At the HSE06 level, an iron-for-yttrium substitution (Fe_Y) in cubic Y₂O₃ (charge +1, spin 2, on the Y site with 6 O at a mean 2.28 Å, about Ci symmetry, nucleus: Y with 6 O at 2.25 to 2.43 Å, 3.48 Å from the atom with the most spin, mean of 2 alike) (remark: hardly checked against measurements for such a metal; the isotropic part lacks core polarization) shows a ⁸⁹Y hyperfine A-tensor eigenvalue of smallest magnitude of -0.73 MHz, a ⁸⁹Y hyperfine A-tensor eigenvalue of second-largest magnitude of -0.86 MHz and a largest-magnitude principal value of the ⁸⁹Y hyperfine tensor of -1.27 MHz.